DFT results

With HSE, we obtain for CdTeF6 (R-3, no. 148) a calculated band-gap energy of 4.55 eV.

Calculations on KMoF4 (Cmcm, no. 63) with r²SCAN+U yield a calculated band-gap energy of 4.01 eV.

With an optimally tuned hybrid with spin-orbit coupling, we obtain for GaGeTe (R-3m) a calculated band-gap energy of 0.81 eV.

With HSE, we obtain for NaAuF2 (R-3m, no. 166) a calculated band-gap energy of 2.73 eV.

Calculations on Pr5Si3O12N (P6_3/m, no. 176) with r²SCAN (remark: 4f levels left out) yield a calculated band-gap energy of 2.67 eV.

With HSE, we obtain for Y4As2Te3 (P-3m1) a calculated band-gap energy of 0.53 eV.

With HSE, we obtain for Cu2N2IBr (Pmn21) a calculated band-gap energy of 2.80 eV.

Calculations on Sn3Ge2Br8 (P-3m1, no. 164) with HSE yield a calculated band-gap energy of 0.43 eV.

With HSE, we obtain for AuGaCl4 (P-42c) a calculated band-gap energy of 3.46 eV.

With r²SCAN+rVV10, we obtain for Nb2O2BrF5 (P1) a calculated band-gap energy of 2.16 eV.

With r²SCAN, we obtain for Hf2Mo3Os (P6_3/mmc, no. 194) a calculated band-gap energy of 0.00 eV.

With GW (G₀W₀@r²SCAN), we obtain for Cs2ZrF6 (P-3m1) a calculated band-gap energy of 11.51 eV.

Calculations on Os9Al7 (Pm-3m) with r²SCAN yield a calculated band-gap energy of 0.00 eV.

Calculations on Nb6O12I7 (C2/m) with HSE yield a calculated band-gap energy of 1.72 eV.

With r²SCAN, we obtain for CsMnFeF6 (P41) a calculated band-gap energy of 0.25 eV.

Calculations on TlLuS2 (R-3m) with HSE06 with spin-orbit coupling yield a calculated band-gap energy of 1.57 eV.

With GGA-PBE, we obtain for Cs5GdS4 (I-4, no. 82) a calculated band-gap energy of 1.74 eV.

With HSE, we obtain for KNaPdH2 (P4/nmm, no. 129) a calculated band-gap energy of 0.76 eV.

Calculations on Th2GeO6 (Ccce) with DD-r²SCANH with spin-orbit coupling yield a calculated band-gap energy of 7.09 eV.

Calculations on SrLuCuS3 (Cmcm, no. 63) with HSE yield a calculated band-gap energy of 2.26 eV.

Calculations on CsAcSnO4 (I4mm, no. 107) with r²SCANh yield a calculated band-gap energy of 3.97 eV.

Calculations on K2NiSb2 (Cmcm, no. 63) with HSE06 with spin-orbit coupling yield a calculated band-gap energy of 1.12 eV.

Calculations on BeIn2S4 (I-4) with r²SCAN yield a calculated band-gap energy of 2.34 eV.

With HSE, we obtain for nevskite (bismuth monoselenide) a calculated band-gap energy of 0.00 eV.